1. tetragonal Al₄Cu₃Co(110) slab (space group No. 123), slab thickness = 4.1 Å: HSE06 hybrid DFT magnetization M 0.16 μ_B/atom
2. Ba2SrMnS4O2 (space group I4/mmm): HSE06 hybrid DFT magnetization M 0.10 μ_B/atom
3. tetragonal Rh₃Mn₂Li (space group No. 123): r2SCAN meta-GGA magnetization M 1.29 μ_B/atom
4. rhombohedral Ni₃PtCo(11-20) slab (space group No. 160), slab thickness = 6.4 Å: HSEsol magnetization M 1.02 μ_B/atom
5. orthorhombic GaMnZr₂Hf₃Sb₂ (space group No. 38): HSE06 hybrid DFT magnetization M 0.41 μ_B/atom
6. MnRh2Sb (space group I4/mmm): r2SCAN+rVV10 magnetization M 1.12 μ_B/atom
7. tetragonal GaAl₂Ni₉ (space group No. 123): r2SCAN meta-GGA magnetization M 0.23 μ_B/atom
8. ZrTiSn (space group I4/mmm): r2SCAN meta-GGA (remark: doubtful) magnetization M 0.38 μ_B/atom
9. monoclinic Zn₆Cu₂Mn(001) slab (space group No. 12), slab thickness = 11.3 Å: r2SCAN+rVV10 (remark: not the ground state) magnetization M 0.41 μ_B/atom
10. cubic MnCo₄AgTe₈ (space group No. 216): DFT (PBEsol) magnetization M 0.28 μ_B/atom
11. PrRuGe (space group P4/nmm), (100) surface, 4.2 Å film: PBEsol+SOC magnetization M 0.57 μ_B/atom
12. tetragonal AgCuB₂F₁₀ (space group No. 75): PBEsol+SOC magnetization M 0.07 μ_B/atom
13. cubic Mn₄GeS₈ (space group No. 216): r2SCAN meta-GGA magnetization M 1.19 μ_B/atom
14. orthorhombic NiPdCo₃(010) slab (space group No. 63), slab thickness = 11.2 Å: LDA (VWN) magnetization M 1.22 μ_B/atom
15. trigonal Al₂GdSi₂(11-20) slab (space group No. 164), slab thickness = 4.2 Å: HSE06 hybrid DFT magnetization M 1.43 μ_B/atom
16. orthorhombic NiPuC₂ (space group No. 38): rVV10 magnetization M 1.34 μ_B/atom
17. monoclinic Ni₄Pt₃Co₂(100) slab (space group No. 12), slab thickness = 10.4 Å: DFT (PBEsol) magnetization M 0.88 μ_B/atom
18. γ-manganese dioxide(001) slab (space group No. 12), slab thickness = 19.6 Å: HSE06 hybrid DFT (remark: not the ground state) magnetization M 1.00 μ_B/atom
19. tetragonal PtVHf₂(110) slab (space group No. 123), slab thickness = 6.9 Å: r2SCAN meta-GGA magnetization M 0.76 μ_B/atom
20. CuTa2O6 (space group P-1): HSEsol (remark: not the ground state) magnetization M 0.11 μ_B/atom
21. Mn2Pt6Ni (space group Fmmm), (001) surface, 11.6 Å film: r2SCAN meta-GGA (remark: not the ground state) magnetization M 1.16 μ_B/atom
22. monoclinic Mn₂NbS₆ (space group No. 12): HSE06+D3(BJ) (remark: doubtful: the cells may be in different spin or electronic states, so their differences needn't come from the stated change) magnetization M 0.75 μ_B/atom
23. tetragonal NiPdPt₂Fe₆ (space group No. 99): r2SCAN meta-GGA magnetization M 2.00 μ_B/atom
24. Fe6Ni8AlGa (space group Cmmm): DFT (PBEsol) magnetization M 1.15 μ_B/atom